Computed values

Crystal & Space group & Method & Depth of the opposite-spin VBM below the overall VBM [eV] & E_CBM(opposite spin) − E_CBM [eV] \\
\hline
Mn3F8·12H2O & P-1 & r²SCAN+U+rVV10 & 2.09 & 1.97 \\
tetragonal EuCuTeF & P4/nmm, no. 129 & r2SCAN & 0.88 & 0.04 \\
SrCr(PO4)2 & C2/m & r²SCAN+U & 0.35 & 2.31 \\
monoclinic SrYbF5 & C2/c, no. 15 & r2SCAN & 1.00 & 5.38 \\
monoclinic KCeP2S6 & P21/c, no. 14 & r2SCAN & 1.00 & 0.83 \\
cubic Cs2KGdAt6 & Fm-3m, no. 225 & r²SCAN+rVV10 & 0.01 & 0.70 \\
triclinic CoRe2O8·4H2O & P-1, no. 2 & r²SCAN+U+rVV10 & 0.37 & 0.03 \\
triclinic C10H10Br2Cl4CoN2 & P-1, no. 2 & r²SCAN+rVV10 & 0.97 & 0.02 \\
rhombohedral TaNb(PO4)3 & R3c, no. 161 & r2SCAN & 3.78 & 0.24 \\
monoclinic FrMoCl6 & C2/c, no. 15 & r²SCAN+U+rVV10 & 0.67 & 0.74 \\
monoclinic Ce(SO4)(OH) & P21/c, no. 14 & r²SCAN+U & 2.43 & 0.75 \\
triclinic Cs2Pu3O8(TeO3)2 & P-1, no. 2 & r²SCAN+U & 0.35 & 0.41 \\
C26H34N8NiO6S2 & P-1 & r²SCAN+rVV10 & 0.34 & 0.01 \\
rhombohedral Yb6IrO12 & R-3, no. 148 & r2SCAN & 0.37 & 3.15 \\
HgNp(PO4)2 & C2/m & r²SCAN+U & 0.80 & 0.56 \\
CsZnUS3 & Cmcm & r²SCAN+rVV10 & 2.99 & 0.18 \\
triclinic C16H20MnN8O6 & P-1, no. 2 & r²SCAN+rVV10 & 1.56 & 0.02 \\
PbRuF6 & P-1 & r2SCAN & 0.65 & 1.20 \\
monoclinic C6H16Cu2F4N2O6P2 & P21/c, no. 14 & r²SCAN+rVV10 & 0.13 & 3.11 \\
InTiVBr6 & C2 & r²SCAN+U+rVV10 & 0.31 & 0.72 \\
Magnéli phase tetravanadium heptoxide & - & r²SCAN+U & 2.29 & 1.06 \\
trigonal K3NaCr2Br9 & P-3m1, no. 164 & r²SCAN+U+rVV10 & 1.21 & 2.34 \\
blue vitriol (CuSO4·5H2O) & - & r²SCAN+U+rVV10 & 0.22 & 2.70 \\
tetragonal Mg30CrTiO32 & P4/mmm, no. 123 & r²SCAN+U & 0.05 & 0.16 \\